Simulation summary

Task: estimate the r2SCAN result for nickel in an interstitial position (Ni_i) in hexagonal V2AlC (space group P63/mmc) (remark: not checked against measurements).
Answer: E_sol(Ni) vs. bulk Ni 1.45 eV

Task: estimate the PBEsol on r²SCAN geometries result for Hf on Ag's site in Ag (space group Fm-3m) (remark: not checked against measurements).
Answer: E_sol(Hf) vs. bulk Hf -0.14 eV